Calculated properties

r²SCANh gives cubic magnesium dioxide a net magnetization of 0.00 μB/atom. r2SCAN predicts that ZnTe (zinc telluride) (P6422, #181) has a formation energy from the elements of -0.41 eV/atom. Experiment gives ZnTe (F-43m) a formation enthalpy of -28.1 kcal/mol (298 K).